Calculations on FeNiAl2 (space group P4/mmm) with r2SCAN+rVV10 yield a calculated band gap of 0.0 eV.
With rVV10, we obtain for C18H4Cl4As4S4 (space group P-1, triclinic) (P = 2 GPa) a calculated band gap of 0.7 eV.
Calculations on cesium sodium lithium antimonide (CsNaLiSb) (space group P21/m, monoclinic) with HSE06 yield a calculated band gap of 1.4 eV.
With rVV10, we obtain for fluorine (F) (space group Cmce, orthorhombic) (P = 2 GPa) a calculated band gap of 2.5 eV.
Calculations on platinum aluminum silicide (Pt12AlSi3) (space group P4/mmm, tetragonal) with mBEEF yield a calculated band gap of 0.0 eV.
Calculations on Sn2PtS3Se3 (space group P3m1, trigonal) (P = 3 GPa) with CAM-B3LYP (remark: doubtful: the step to a band edge, which was taken from another method's bands, may not hold here) yield a calculated band gap of 3.2 eV.
Calculations on MoCu2Al intermetallic (space group P4/mmm, tetragonal) with GGA-PBEsol yield a calculated band gap of 0.0 eV.
Calculations on ordered Hf0.25Ti0.75Se2 (space group C2/m, monoclinic) (P = 1 GPa) with GGA-PBEsol yield a calculated band gap of 0.0 eV.